Compound & Symmetry & Case & Method & Remark & Surface energy [J/m2] \\
\hline
(001) Ho$_2$NiIn surface & #123 & no spin & r²SCAN & - & 1.27 \\
(11$\bar{2}$3) LuFe$_4$B surface & #191 & - & r²SCAN & - & 2.47 \\
Sc3AlC4 & Immm & (001) surface & GGA-PBEsol & - & 1.88 \\
(10$\bar{1}$2) Y$_3$InN$_2$ surface & #194 & - & r2SCAN+rVV10 & - & 1.43 \\
(010) LaGeBi surface & #63 & - & r²SCAN & - & 0.71 \\
(210) PbSn$_3$Te$_4$ surface & #221 & - & r2SCAN+rVV10 & - & 0.40 \\
(100) Sc$_2$PdAl$_8$ surface & #123 & - & r²SCAN & - & 1.45 \\
(001) Mg$_3$Pt$_5$ surface & #65 & - & r2SCAN+rVV10 & - & 1.98 \\
(11$\bar{2}$2) Nb$_2$AuAl$_3$ surface & #194 & - & r²SCAN & - & 2.10 \\
(101) N$_2$SeS$_2$O$_2$ surface & #15 & - & r2SCAN+rVV10 & - & 0.14 \\
(10$\bar{1}$0) Cu$_6$Ge surface & #166 & - & r²SCAN & - & 1.41 \\
(001) WSi$_{15}$C$_{16}$ surface & #8 & - & r²SCAN & - & 2.39 \\
(11$\bar{3}$) CaLu$_7$Bi$_8$O$_{32}$ surface & #1 & - & r²SCAN & may be polar & 0.94 \\
CaHf3N4 & P63/mmc & (10-10) surface & GGA-PBEsol & - & 1.99 \\
NaCaLuF6 & Imm2 & (110) surface & r²SCAN & - & 0.43 \\
Ag2CuGeSe4 & I-42m & (112) surface & r2SCAN+rVV10 & - & 0.57 \\